First-principles data

Q: What does r2SCAN+rVV10 give for the etch step (*O)3Si(CH3) + HCl(g) → (*O)3SiCl + CH4(g) (HCl replacing CH3) on α-cristobalite SiO2(101) with 4.9 Si-CH3 per nm² (1.63 nm² cell)?
A: The Si-Cl distance at the transition state (a bond that the reaction forms) is 2.64 Å, the C-H distance at the transition state (a bond that the reaction forms) is 1.20 Å, the chlorine–hydrogen separation in the transition state for the bond that breaks is 1.87 Å, the silicon–carbon separation in the transition state for the bond that breaks is 2.21 Å and the lower limit for the imaginary reaction-coordinate frequency of the activated complex is 309 cm-1.

Q: What does r2SCAN+rVV10 give for the etch step (*Ge)(*Si)(*SiH)SiH + HCl(g) → (*Si)(*SiH)SiHCl + *GeH (HCl breaking the Si-Ge back bond; Ge in place of one of the site's Si neighbours) on Si(100)-(2×1):H with one H on each dimer atom (1.18 nm² cell)?
A: The silicon-chlorine distance in the transition-state geometry, for the bond that forms is 2.95 Å, the germanium-hydrogen distance in the transition-state geometry, for the bond that forms is 1.75 Å, the interatomic Cl-H distance in the activated complex (bond cleaved by the reaction) is 1.94 Å, the interatomic Si-Ge distance in the activated complex (bond cleaved by the reaction) is 2.80 Å and the lower bound on the barrier's imaginary frequency along the reaction coordinate at the transition state is 383 cm-1.

Q: What does r2SCAN+rVV10 give for the etch step (*Si)SiCl3 → *SiCl + SiCl2(g) (SiCl2 leaving; once the site has reacted with 2 HCl) on Cl-terminated Si₀.₅Ge₀.₅(100)-(2×1) surface with one Cl per dimer atom (1.22 nm² cell) (remark: includes the strain of a crowded layer; one random arrangement of the alloy)?
A: The silicon-chlorine distance in the transition-state geometry, for the bond that forms is 2.15 Å, the interatomic Si-Cl distance in the activated complex (bond cleaved by the reaction) is 2.92 Å, the Si–Si distance at the saddle point, bond broken by the reaction is 2.97 Å and the lower bound on the barrier's imaginary frequency along the reaction coordinate at the transition state is 75 cm-1.

Q: What does r2SCAN+rVV10 give for the reaction SiMe2Cl2 → SiC2H6* + Cl* + Cl* (in which further bonds part too; SiMe2Cl2 = dichlorodimethylsilane) on clean W(110) surface (1.13 nm² cell)?
A: The Si–Cl separation at the saddle point for the bond that breaks is 2.16 Å, the lower bound for the imaginary normal-mode frequency of the first-order saddle point is 168 cm-1 and the zero-point correction to the TS energy referenced to the separated reactants is -0.02 eV.

Q: What does r2SCAN+rVV10 give for the reaction Cl* + SiH3* → SiH3Cl (ligand's removal by a reducing agent's fragment; following SiH3Cl → SiH3* + Cl*; the grafted Si is bonded to three Ru of the surface) on bare Ru(0001) (1.01 nm² cell) (remark: other bonds change too)?
A: The TS distance between the Si and Cl atoms that become bonded is 2.67 Å, the length of the shortest of 3 scissile Si–Ru bonds in the TS geometry is 2.30 Å, the TS bond length r(Si–Ru), longest of 3 bonds broken in the reaction is 2.70 Å, the length of the shortest of 3 scissile Cl–Ru bonds in the TS geometry is 2.39 Å, the TS bond length r(Cl–Ru), longest of 3 bonds broken in the reaction is 3.69 Å and the transition-state interatomic distance of the H–Ru bond broken in the reaction, smaller of two values is 1.80 Å.

Q: What does r2SCAN+rVV10 give for the reaction Si-H* + MoOCl4 → Si-Cl* + MoHOCl3 on 4H-SiC(0001) surface with each outermost Si atom capped by a single H (0.98 nm² cell) (remark: on the hexagonally stacked one of this polytype's two terraces)?
A: The Si–Cl separation at the saddle point for the bond that forms is 2.65 Å, the Mo–H separation at the saddle point for the bond that forms is 1.96 Å, the Si–H separation at the saddle point for the bond that breaks is 1.83 Å and the lower bound for the imaginary normal-mode frequency of the first-order saddle point is 190 cm-1.

Task: estimate the r2SCAN+rVV10 result for the reaction SiH2Cl* → SiH2* + Cl* (further dissociation; following SiH2Cl2 → SiH2Cl* + Cl*; the grafted Si is bonded to three Cu of the surface) on bare Cu(111) (0.88 nm² cell).
Answer: R(Si-Cl) in the transition-state geometry, bond broken 2.64 Å and lower bound on the size of the imaginary frequency along the reaction coordinate at the TS 128 cm-1

Task: estimate the r2SCAN+rVV10 result for the reaction SiH2Cl* → SiH2* + Cl* (further dissociation; following SiH2Cl2 → SiH2Cl* + Cl*; the grafted Si is bonded to three Rh of the surface) on Rh(111) clean surface (0.99 nm² cell) (remark: r2SCAN+rVV10's magnetism here may be an artefact).
Answer: R(Si-Cl) in the transition-state geometry, bond broken 2.69 Å and lower bound on the size of the imaginary frequency along the reaction coordinate at the TS 93 cm-1

Q: What does r2SCAN+rVV10 give for the etch step (*N)2(*NH)Si(NH2) + HCl(g) + H2O(g) → (*N)2(*NH)SiCl + H2O(g) + NH3(g) (HCl replacing NH2, with H2O as the proton's relay) on β-Si3N4(0001) with 6.0 NH2 and 6.0 NH per nm² (1.50 nm² cell) (remark: the saddle covers only a later part of the step)?
A: The silicon-chlorine distance in the transition-state geometry, for the bond that forms is 2.76 Å, the oxygen-hydrogen distance in the transition-state geometry, for the bond that forms is 0.98 Å, the nitrogen-hydrogen distance in the transition-state geometry, for the bond that forms is 1.02 Å, the interatomic Cl-H distance in the activated complex (bond cleaved by the reaction) is 2.12 Å, the interatomic O-H distance in the activated complex (bond cleaved by the reaction) is 3.78 Å and the interatomic Si-N distance in the activated complex (bond cleaved by the reaction) is 2.81 Å.